Computed values

Task: estimate the r²SCAN result for Ti incorporated on an interfacial Sc lattice site in a commensurate Al3Sc(111)/Ru(0001) heterostructure (preferred site, one solute per 0.87 nm², interface cell of 3:13 surface cells, relative rotation 16.1°, strain applied to Ru 2.7% and 2.7%) (remark: an idealized interface, with no sites tried inside the Ru).
Answer: nearest Ru neighbour distance from the Ti solute 2.75 angstrom, nearest Al neighbour distance from the Ti solute 2.76 angstrom, net Bader charge of the Ti solute 1.09 e and Voronoi volume of the Ti solute 15.5 Å³